Simulation summary

1. Mg8SeTe7 (space group Fmm2), +1.5% biaxial strain in the (100) plane, other dimensions held: TASK m_e* 0.32 m_e
2. K2Ga2As3 (space group P21/c), +2.25% uniaxial strain along [100]: r²SCAN m_e* 0.19 m_e